First-principles data

O interstitial in low-density amorphous InGaZnO4 (4.75 g/cm³) (at a site where it rests at charge 0 as a peroxide ion, with O bonded to Ga at 1.86 Å, and O bonded to Zn at 1.97 Å, In at 2.14 Å) was studied in DD-PBE0 (remark: a learned potential made the glass; not checked against measurements, and a related check on crystals missed; a single hole may be bound too weakly; one site in one model), where its correlation energy U equals -0.77 eV.